DFT results

Task: estimate the GGA-PBEsol result for the (100) surface of YCuAs2 (I4/mmm) (3.9 Å film).
Answer: calculated VBM–CBM gap 0.00 eV

Q: What does HISS give for the (010) surface of Ti3Pt2PdZn2Al (Amm2) (19.3 Å film)?
A: The calculated VBM–CBM gap is 0.00 eV.

Q: What does r²SCAN give for a (11-20)-oriented P1 S2 Y3 surface (P-3m1) (5.8 Å thick film)?
A: The calculated VBM–CBM gap is 0.00 eV.

Task: estimate the HSE result for a (11-20)-oriented Ga1 Mg4 Pt2 Si1 surface (P-6m2) (6.5 Å thick film).
Answer: calculated VBM–CBM gap 0.00 eV

Task: estimate the r²SCAN result for Ba1 Ca3 Cd8 Sr4 (R3m).
Answer: calculated VBM–CBM gap 0.00 eV

Q: What does GGA-PBEsol give for a (010)-oriented Cd1 Hg1 Te5 Zn3 surface (Cm) (8.8 Å thick film)?
A: The calculated VBM–CBM gap is 1.42 eV.

Task: estimate the optPBE-vdW result for Al5 Ga1 P4 Sb2 (Cm).
Answer: calculated VBM–CBM gap 0.00 eV

Q: What does HSE give for a (100)-oriented Nb2 Pd1 surface (Fmmm) (9.0 Å thick film)?
A: The calculated VBM–CBM gap is 0.00 eV.